Calculated properties

PbNb2O6 [R3], +1% biaxial strain in the (0001) plane, other dimensions held by r2SCAN -> hole mass (harmonic mean over directions) 2.365 m_e, energy relative to the unstrained cell 1.370 meV/atom, mean in-plane stress, positive in tension 1.975 GPa
ZrSe2 [P-3m1, #164], pressure: 3 GPa by LDA -> volume 22 Å³/atom
PbSO3 [P21/m], +1.5% biaxial strain in the (010) plane by PBE -> calculated smallest direct gap 3.279 eV
MnTe [P6_3/mmc, #194] by SevenNet-0 (machine-learned potential) (remark: doubtful: it relaxed to a cell whose proportions differ from the given one's by over 8%) -> lowest optical phonon at the zone centre (negative if imaginary) 80.40 cm⁻¹
tetragonal HfO2 by MACE-MPA-0 (machine-learned potential) -> energy relative to the P21/c structure 46.70 meV/atom
ReSSe [P3m1, #156], at the lattice parameters of WSSe by LDA -> net moment 0.0 μB/atom
RuVO4 [Cmmm, #65], at the lattice parameters of NbRuO4 by PBE -> calculated band gap 0.0 eV
α-B2O3 by vdW-DF-C09 -> mean electron mass 1.57 m_e